According to r2SCAN+rVV10, HCOOH adsorbed on α-cristobalite SiO2(101) with a mixed termination of 2.4 trimethylsiloxy and 2.4 OH nm⁻² (coverage 0.61 per nm², reacted: C2H5O2 (with CH3 from the surface, on Si)) (remark: not checked against measurements; one of several forms of this termination; other products may be lower) has a reactive adsorption energy relative to the gas-phase molecule (negative = exothermic) of -1.55 eV.

According to r2SCAN with semicore states, an O atom (bonded to 1 Ga and 2 Zn at 1.87 to 1.95 Å) in amorphous phase of InGaZnO4 (3 K/ps quench) (defect-free, quenched sample 8) (remark: such values missed their lab check; a learned potential made the glass) has a ¹⁷O quadrupole coupling C_Q (eQV_zz/h) of -3.76 MHz.